First-principles data

DFT-r2SCAN gives the Sn_{Nb} defect in NbW3 intermetallic (space group #131) (1-in-8 replacement) a length of lattice vector a of 5.114 Å, a c lattice constant of 5.091 Å, an average of the 14 shortest interatomic distances from the doping site of 2.987 Å and a relative change in volume per atom of 0.379 %. DFT-PBEsol predicts that the La_{Y} defect in yttrium tin fluoride (YSnF7) (space group #4) (1-in-4 replacement) has a length of lattice vector a of 6.005 Å, a b lattice parameter of 5.801 Å, a c lattice constant of 8.230 Å, an average of the 8 shortest interatomic distances from the doping site of 2.374 Å and a relative change in volume per atom of 3.135 %. DFT-r2SCAN predicts that FeCo2PdNi4 (space group P-4m2) has a length of lattice vector a of 3.616 Å and a c lattice constant of 6.967 Å. DFT-r2SCAN gives the Na_{Cd} defect in Cu2CdGeS3Se (space group #8) (1-in-4 replacement) a length of lattice vector a of 7.904 Å, a b lattice parameter of 7.953 Å, a c lattice constant of 6.524 Å, an average of the 4 shortest interatomic distances from the doping site of 2.663 Å and a relative change in volume per atom of 0.263 %.